Simulation summary

- ordered InP0.5As0.5 in R3m: PET-OMAD-S+D3(BJ) (machine-learned potential) mean atomic volume 26.0 Å^3/atom
- CrGaS2Br2 in Pmm2, sheet, 2 layers: rev-vdW-DF2 net magnetization 0.50 μB/atom
- AlIn2GaAs4 in P-42m: DFT-PBEsol calculated energy gap 0.24 eV
- Lu2S3 (lutetium sulfide) in R-3c, (0001) face, 6.0 Å film: DFT-PBEsol IP 4.72 eV
- hexagonal WSi2 in P6222, (0001) surface, 6.6 Å film: PET-OMat-S (machine-learned potential) surface energy per unit area 1.75 J/m^2
- MgCdZnO3(11-20) surface in P3m1, 6.2 Å film: DFT-PBEsol IP 5.24 eV
- Si5C4Ge in I-4: DFT-PBE length of lattice vector a 7.272 angstrom, c-axis lattice parameter 4.625 angstrom
- L12 NbRu3 in Pm-3m, neutral Ru vacancy, 32-atom cell, Nb-rich: DFT-PBE E_f 2.10 eV
- ZrWN2 in P-6: PET-MAD-S 1.6 (machine-learned potential) polycrystalline shear modulus in the Voigt-Reuss-Hill approximation 151.1 GPa, isotropic Young's modulus in the Voigt–Reuss–Hill (VRH) scheme 384.7 GPa, elastic constant C11 448.6 GPa, elastic constant C12 203.1 GPa, elastic constant C13 171.4 GPa, elastic constant C33 558.4 GPa
- TaVN2 in P31m: DFT-PBE E_f -1.08 eV per atom
- SnGeSi2O8 in C2: PBE+D3(BJ) (remark: doubtful: it includes the strain energy of another functional's geometry) E_f -2.13 eV per atom
- PbF4 (lead tetrafluoride) in I4/mmm, ultrathin sheet, 2 layers: r2SCAN+D3(BJ) calculated energy gap 3.03 eV